r²SCAN with semicore states gives an O atom (bonded to 4 In and 1 Zn at 2.13 to 2.50 Å) in amorphous InZnO_x (In/Zn = 2/1) (quenched sample no. 4, free of defects) (remark: such values missed their lab check; a learned potential made the glass) a ¹⁷O NMR quadrupolar coupling parameter C_Q of -1.56 MHz.
LAK on r²SCAN geometries predicts that an O atom (bonded to 3 In at 2.04 to 2.14 Å) in amorphous In-Zn oxide (In:Zn = 5:1) (defect-free, quenched sample 5) (remark: such values missed their lab check; a learned potential made the glass) has a ¹⁷O NMR quadrupolar coupling parameter C_Q of 4.04 MHz.
HSE06 on r²SCAN geometries gives an O atom (bonded to 1 Ga and 3 Zn; 3.04 Å from the defect) at an O vacancy (charge +2; the missing O was bonded to 4 Zn; nearest metals Zn at 1.9 Å, Zn at 2.0 Å, Zn at 2.3 Å, Zn at 2.4 Å and Ga at 2.9 Å) in amorphous Ga-Zn oxide (Ga:Zn = 1:5) (remark: such values missed their lab check; a learned potential made the glass) a ¹⁷O NMR quadrupolar coupling parameter C_Q of 3.54 MHz.
r²SCAN gives an O atom (bonded to 3 In and 1 Ga; to 4 In and 1 Ga without the defect; 2.62 Å from the defect) at interstitial H (charge +1; as a hydroxyl; nearest metals Ga at 2.7 Å, In at 2.7 Å, In at 2.8 Å, In at 2.9 Å and In at 3.0 Å) in amorphous mixed oxide of indium, gallium and zinc in the atomic proportions 4:1:1 (remark: such values missed their lab check; a learned potential made the glass; includes a lasting rearrangement of the glass) a ¹⁷O NMR quadrupolar coupling parameter C_Q of 2.49 MHz and an electric field gradient asymmetry parameter of 0.48.